Task: estimate the rSCAN result for MgPd<sub>3</sub>Pt<sub>2</sub> (space group P-3m1) (remark: doubtful: it includes the strain energy of another functional's geometry).
Answer: formation enthalpy -0.30 eV/atom